Calculated properties

amorphous In-Ga-Zn oxide (In:Ga:Zn = 1:1:4), O atom (neighbours Zn at 1.88 Å (which has 4 O), In at 2.06 Å (3 O), In at 2.14 Å (5 O); 2.91 Å from the defect) at an O vacancy with one H 3.6 Å away (charge 0; as H on metal; the missing O was bonded to 2 In and 2 Zn; the metals nearest to the vacant site are In at 1.9 Å, In at 2.2 Å, Zn at 2.3 Å, Zn at 2.5 Å and In at 3.5 Å) by r²SCAN (remark: not checked against measurements; a learned potential made the glass; it may ionize in a larger cell; this form is never the stable one in HSE06) → A$_{iso}$(¹⁷O) -62.3 MHz, smallest-magnitude principal value of the ¹⁷O hyperfine tensor -50.1 MHz, ¹⁷O hyperfine tensor eigenvalue of second-largest magnitude -50.4 MHz, largest-magnitude ¹⁷O A-tensor principal component -86.3 MHz
amorphous In-Zn oxide (In:Zn = 2:1), O atom (neighbours In at 2.13 Å (which has 6 O), In at 2.18 Å (5 O), In at 2.19 Å (6 O), In at 2.23 Å (4 O); 2.61 Å from the defect) at an O vacancy with one H 3.1 Å away (charge 0; as H on metal; the missing O was bonded to 3 In and 1 Zn; the metals nearest to the vacant site are In at 1.8 Å, In at 2.2 Å, In at 2.2 Å, In at 3.4 Å and In at 3.5 Å) by LAK on r2SCAN geometries (remark: not checked against measurements; a learned potential made the glass; the structure isn't a minimum in HSE06; this form is never the stable one in HSE06) → A$_{iso}$(¹⁷O) -26.6 MHz, smallest-magnitude principal value of the ¹⁷O hyperfine tensor -18.0 MHz, ¹⁷O hyperfine tensor eigenvalue of second-largest magnitude -18.5 MHz, largest-magnitude ¹⁷O A-tensor principal component -43.3 MHz
amorphous In-Ga-Zn oxide (In:Ga:Zn = 1:2:1), O atom (neighbours Ga at 1.85 Å (which has 4 O), Ga at 1.88 Å (4 O), Zn at 2.05 Å (5 O); 2.89 Å from the defect) at an O vacancy with one H 3.7 Å away (charge 0; as H on metal; the missing O was bonded to 1 In and 2 Ga; the metals nearest to the vacant site are In at 1.7 Å, Ga at 1.8 Å, In at 2.7 Å, Ga at 2.8 Å and Ga at 3.2 Å) by HSE06 on r2SCAN geometries (remark: not checked against measurements; a learned potential made the glass; it may ionize in a larger cell; this form is never the stable one in HSE06) → A$_{iso}$(¹⁷O) -101 MHz, smallest-magnitude principal value of the ¹⁷O hyperfine tensor -90.0 MHz, ¹⁷O hyperfine tensor eigenvalue of second-largest magnitude -90.0 MHz, largest-magnitude ¹⁷O A-tensor principal component -124 MHz
non-crystalline In–Ga–Zn oxide with [In]:[Ga]:[Zn] = 4:1:1, O atom (neighbours Ga at 1.81 Å (which has 3 O), In at 2.12 Å (6 O), In at 2.25 Å (5 O); 3.59 Å from the defect) at an O vacancy (charge +1; the missing O was bonded to 2 In, 1 Ga and 1 Zn; nearest metals Zn at 1.9 Å, Ga at 2.0 Å, In at 2.5 Å, In at 2.7 Å and Ga at 3.2 Å) by LAK on r2SCAN geometries (remark: not checked against measurements; a learned potential made the glass; the structure isn't a minimum in HSE06; this form is never the stable one in HSE06) → A$_{iso}$(¹⁷O) -33.2 MHz, smallest-magnitude principal value of the ¹⁷O hyperfine tensor -18.0 MHz, ¹⁷O hyperfine tensor eigenvalue of second-largest magnitude -18.8 MHz, largest-magnitude ¹⁷O A-tensor principal component -62.8 MHz
non-crystalline In–Ga–Zn oxide with [In]:[Ga]:[Zn] = 1:3:2, O atom (neighbours Ga at 1.86 Å (which has 3 O), In at 2.08 Å (4 O), In at 2.15 Å (5 O); 2.6 Å from the defect) at an O vacancy holding one H (charge 0; as H on metal; the missing O was bonded to 1 In and 2 Ga; nearest metals Ga at 1.7 Å, In at 2.2 Å, Ga at 2.8 Å, Ga at 2.8 Å and Ga at 3.3 Å) by r²SCAN (remark: not checked against measurements; a learned potential made the glass; this form is never the stable one in HSE06) → A$_{iso}$(¹⁷O) -51.4 MHz, smallest-magnitude principal value of the ¹⁷O hyperfine tensor -38.2 MHz, ¹⁷O hyperfine tensor eigenvalue of second-largest magnitude -38.5 MHz, largest-magnitude ¹⁷O A-tensor principal component -77.5 MHz
amorphous gallium-zinc oxide (1:2 Ga:Zn), O atom (neighbours Ga at 1.83 Å (which has 3 O), Ga at 1.88 Å (5 O), Zn at 2.01 Å (4 O); 2.88 Å from the defect) at an O vacancy holding one H (charge 0; as H on metal; the missing O was bonded to 3 Ga; nearest metals Ga at 1.7 Å, Ga at 1.9 Å, Ga at 2.3 Å, Zn at 3.4 Å and Zn at 3.7 Å) by LAK on r2SCAN geometries (remark: not checked against measurements; a learned potential made the glass; it may ionize in a larger cell; this form is never the stable one in HSE06) → A$_{iso}$(¹⁷O) -90.0 MHz, smallest-magnitude principal value of the ¹⁷O hyperfine tensor -83.0 MHz, ¹⁷O hyperfine tensor eigenvalue of second-largest magnitude -83.0 MHz, largest-magnitude ¹⁷O A-tensor principal component -105 MHz
low-density amorphous structure of InGaZnO$_{4}$ at 4.75 grams per cubic centimetre, O atom (neighbours Ga at 1.82 Å (which has 4 O), Zn at 1.94 Å (4 O), In at 2.16 Å (3 O); 3.03 Å from the defect) at an O vacancy (charge +1; the missing O was bonded to 2 In and 1 Zn; nearest metals In at 2.1 Å, Zn at 2.4 Å, Zn at 2.8 Å, Zn at 3.7 Å and Ga at 4.0 Å) by HSE06 on r2SCAN geometries (remark: not checked against measurements; a learned potential made the glass; this form is never the stable one in HSE06) → A$_{iso}$(¹⁷O) -93.0 MHz, smallest-magnitude principal value of the ¹⁷O hyperfine tensor -79.0 MHz, ¹⁷O hyperfine tensor eigenvalue of second-largest magnitude -80.0 MHz, largest-magnitude ¹⁷O A-tensor principal component -118 MHz
amorphous indium-gallium oxide (1:1 In:Ga), O atom (neighbours Ga at 2.07 Å (which has 5 O), In at 2.17 Å (6 O), In at 2.20 Å (6 O), In at 2.34 Å (4 O); 4.18 Å from the defect) at an O vacancy holding one H (charge 0; as H on metal; the missing O was bonded to 1 In and 2 Ga; nearest metals In at 2.1 Å, Ga at 2.1 Å, Ga at 2.2 Å, Ga at 3.1 Å and In at 3.4 Å) by HSE06 on r2SCAN geometries (remark: not checked against measurements; a learned potential made the glass; this form is never the stable one in HSE06) → A$_{iso}$(¹⁷O) -85.0 MHz, smallest-magnitude principal value of the ¹⁷O hyperfine tensor -74.0 MHz, ¹⁷O hyperfine tensor eigenvalue of second-largest magnitude -74.0 MHz, largest-magnitude ¹⁷O A-tensor principal component -107 MHz